the reaction CH3I* → CH3* + I* on Al/Co-terminated CoAl(110) / RPBE//rev-vdW-DF2 (remark: the program warned about an electronic state) / forward activation barrier from the adsorbed reactant: 0.45 eV / transition-state energy relative to the gas-phase reactant: 0.16 eV
bulk ZrF4 in C2/c, etch reaction ZrF4(s) + 2 HNMe2(g) → ZrF2(NMe2)2(g) + 2 HF(g) / r2SCAN+rVV10 / ΔE<sub>overall</sub> per atom removed: 4.91 eV